ZnGePSb (space group Pmm2) by PET-MAD-S 1.6 (machine-learned potential) -> lowest optical phonon at the zone centre (negative if imaginary) 74.42 cm⁻¹